compound; case; method; remark; Zr 3d5/2 core-level shift with respect to the substrate line [eV]
bare monoclinic ZrO2(-111); "surface Zr atom (bonded to 6 O, and to F of the adsorbate; 1.4 Å below the adsorbate-free surface's top heavy atom; one of 2 alike) beside intact adsorbed SiF4, coverage 0.75 per nm²"; HSE06 ΔSCF on r2SCAN+rVV10 geometries; "its lab check passed, but had no case like this; at best metastable, as a reacted form is lower; less sure for a transition metal in a compound"; 0.20